hexagonal SmF3 (P-3c1): theory against experiment

Density: calculated: r²SCAN 7.04 g/cm³ | expt.: 6.93 g/cm³ (LaF3 type); 6.925 g/cm³ (hexagonal LaF3 type, X-ray density, X-ray diffraction)